Calculated properties

compound & symmetry & theory & result \\
\hline
AlAuSc & No. 62 & DFT (r2SCAN) & intensity reflection coefficient at 450 nm 45 %; intensity reflection coefficient at 550 nm 50 %; intensity reflection coefficient at 633 nm 52 %; intensity reflection coefficient at 650 nm 52 % \\
Ca4IrAg & C2/c & DFT (r2SCAN) & nearest-neighbour Ca–Ir distance 2.90 angstrom; nearest-neighbour Ca–Ag distance 3.13 angstrom \\
Ir2RhTe6 & No. 12 & DFT (r2SCAN) & intensity reflection coefficient at 450 nm 54 %; intensity reflection coefficient at 550 nm 50 %; intensity reflection coefficient at 633 nm 48 %; intensity reflection coefficient at 650 nm 48 % \\
BaCuO3Sr & No. 44 & DFT (r2SCAN) & Pugh ratio (K/G) 2.02; longitudinal wave velocity 5.26 km/s; shear-wave speed c_s 2.87 km/s; average speed of sound 3.20 km/s; Θ_D 380 K; amorphous limit of the lattice thermal conductivity 0.97 W/mK \\